PrCoSb2 (#129) | r²SCAN | magnitude of the Co spin magnetic moment with spin-orbit coupling, excluding 4f moments: 1.42 μ_B
Na4Dy3PuS8 (R-3m) | r²SCAN | magnitude of the Pu spin magnetic moment with spin-orbit coupling, excluding 4f moments: 4.54 μ_B | total m_s (with SOC, excl. 4f): 4.85 μB per formula unit
Cs2PmUSe4 (P2/m) | r²SCAN+rVV10 | magnitude of the U spin magnetic moment with spin-orbit coupling, excluding 4f moments: 2.53 μ_B | total m_s (with SOC, excl. 4f): 2.90 μB per formula unit
Er2Cu(SO4)2(TeO3)2 (#2) | r²SCAN | magnitude of the Cu spin magnetic moment with spin-orbit coupling, excluding 4f moments: 0.68 μ_B
double perovskite Ba2TbOsO6 | r²SCAN | magnitude of the Os spin magnetic moment with spin-orbit coupling, excluding 4f moments: 1.30 μ_B
TmCrTeO6 (P-31c) | r²SCAN+U | magnitude of the Cr spin magnetic moment with spin-orbit coupling, excluding 4f moments: 2.42 μ_B
Sm2Cu(SO4)2(TeO3)2 (#2) | r²SCAN+U | magnitude of the Cu spin magnetic moment with spin-orbit coupling, excluding 4f moments: 0.75 μ_B
Na2ErPuO6 (#148) | r²SCAN | magnitude of the Pu spin magnetic moment with spin-orbit coupling, excluding 4f moments: 1.09 μ_B | total m_s (with SOC, excl. 4f): 0.06 μB per formula unit
Pr5Ta2O12 (#12) | r²SCAN | magnitude of the Ta spin magnetic moment with spin-orbit coupling, excluding 4f moments: 0.16 μ_B
Er2Co(SO4)2(TeO3)2 (P-1) | r²SCAN+U | magnitude of the Co spin magnetic moment with spin-orbit coupling, excluding 4f moments: 2.63 μ_B | total m_s (with SOC, excl. 4f): 3.00 μB per formula unit